Simulation summary

Compound & Space group & System & Theory & Result \\
\hline
ordered Sn0.5Ge0.5Pb4 & Imm2, #44 & - & WC & density of states within about 0.2 eV of the Fermi energy 0.256 states/eV per atom \\
TiC & P6_3/mmc, #194 & external pressure of 6 GPa & r2SCAN & density of states within about 0.2 eV of the Fermi energy 0.234 states/eV per atom; average Fermi velocity 4.477 10⁵ m/s \\